crystal & case & functional & remark & net Bader charge of the lower Ag normalized to interface area [e/nm²] & net Bader charge per unit area of the upper Ru [e/nm²] \\
\hline
Ag(fcc)/Ru(hcp) interface with (111)/(0001) orientation & listed bottom to top, common cell with 12:13 surface unit cells, peak strain 1.6%, successive crystals' close-packed directions rotated 16° & DFT-r2SCAN & an idealized interface & -0.4 & 0.4 \\